Calculated properties

When a (1 0 1)-oriented tetragonal C1 Co4 Ga2 Mn2 surface in I4/mmm (16.8 Å film) is calculated with PET-OMat-S (machine-learned potential), the surface energy is 1.78 J/m2.

We ran GGA-PBEsol on a (0 1 0)-oriented monoclinic Cs2 Pb1 Sn2 Te4 surface in C2/m (6.6 Å film) and found that its electron affinity is 3.18 eV.

We ran MACE-MPA-0 (machine-learned potential) on an Ag-for-Pt substitution (AgPt) (next to 12 Pt) in cubic Mg1 Pt7 in Fm3̄m (1 in 28) and found that its substitution energy is 0.60 eV.

We ran r²SCAN on Cd3S2Te in Fdd2 and found that its volume is 28.3 Å³/atom.

We ran r2SCAN+rVV10 on a sheet of monoclinic F1 I2 K1 Sn1 in P2₁/m (2 layers) and found that its ionization energy is 5.73 eV.

We ran SevenNet-0 (machine-learned potential) on CaCu2Zn2 in I4/mmm and found that its shear modulus (Hill average) is 14.60 GPa, its Young's modulus (Hill average) is 40.53 GPa, its elastic constant C11 is 79.18 GPa, its elastic constant C12 is 40.96 GPa, its elastic constant C13 is 56.43 GPa and its elastic constant C33 is 86.40 GPa.

We ran PET-OMat-S (machine-learned potential) on a Ti-for-Y substitution (TiY) in y-Y₂Si₂O₇ (1 in 8) and found that its substitution energy is 3.37 eV.

When a (0 1 0)-oriented monoclinic Ge4 Ti3 Zr2 surface in P2₁/c (10.3 Å film) is calculated with HISS, the work function is 3.23 eV.

We ran r2SCAN+D3(BJ) on a Te-for-I substitution (Te_I) in trigonal I6 V1 Zr1 in P3̄1m (1 in 18) (remark: not the ground state) and found that its net spin moment of the cell is 8 μB and its largest spin moment on one atom is 2.641 μB.

When tetragonal Al2 Ca1 Se4 in I422 is calculated with WC, the mean electron effective mass is 0.21 m_e.

We ran PET-MAD-S 1.6 (machine-learned potential) on Pd6AuIn5 in Immm (remark: without LO-TO splitting) and found that its highest zone-center phonon frequency is 184 cm-1.

When a neutral missing Hf atom (VHf) in tetragonal Hf4 Ni1 Si1 in P4/mcc (24-atom cell) is calculated with r²SCAN, the mean outward shift of the defect site's first shell of neighbours is -0.032 Å and the largest shift of a host atom is 0.540 Å.

When In2GaAlPAs3 in Fmm2 is calculated with GGA-PBEsol, the formation energy is -0.29 eV/atom.

When cubic Ba2 Ga1 Sn6 in Fm3̄m is calculated with GGA-PBEsol, the bulk modulus is 37 GPa.

We ran HSE06 on a (101̄0)-oriented trigonal At3 Cs1 K2 surface in P3̄m1 (4.5 Å film) and found that its surface energy is 0.16 J/m2.

When a neutral Zr-on-Nb antisite (ZrNb) in hexagonal Ge3 Nb2 Zr3 in P6₃/mcm (32-atom cell) is calculated with r2SCAN+D3(BJ), the density of states within about 0.4 eV of the Fermi level is 0.534 states/eV per atom.